Computed values

compound	symmetry	functional	remark	formation energy per atom [eV per atom]
intermetallic Rh3Cu7	Cm	DFT-HSE06	doubtful: it includes the strain energy of another functional's geometry	0.04
WRuNiSi3 (tungsten ruthenium nickel silicide)	R3m	LAK	doubtful: it includes the strain energy of another functional's geometry	-0.05
intermetallic V3Pt	Pm-3m	rMS-RPBEl	-	-0.31
LaWO4 (lanthanum tungsten oxide)	Cmmm	DFT-PBEsol	-	-2.57